Compound & System & Theory & Remark & Result \\
\hline
AlN (0001) face with adsorbed fluorine (F/top-layer Al atomic ratio = 0.75) & surface F atom (bonded to Al; 0.1 Å below the adsorbate-free surface's top heavy atom; F-Al 1.67 Å) beside intact adsorbed HCl, coverage 1.00 per nm² & r2SCAN on r2SCAN+rVV10 geometries & the slab has an unscreened polarization field; at best metastable, as a reacted form is lower; a bond of the surface opens & Bader charge of F (ground state) -0.86 e; Bader charge of F (with the core hole, counting its charge) -0.01 e \\
hydroxylated monoclinic HfO2(001) surface (7.6 bridging OH/nm²) & F atom (bonded to Si; F-Si 1.59 Å; one of 2 alike) of intact adsorbed SiF4, coverage 0.95 per nm² & r2SCAN on r2SCAN+rVV10 geometries & - & Bader charge of F (ground state) -0.83 e; Bader charge of F (with the core hole, counting its charge) 0.00 e; adsorbate's gain of Bader electrons with the core hole (which overstates the charge transfer) 0.13; range of the initial-state F 1s shifts over the like atoms (highest less lowest) 0.31 eV \\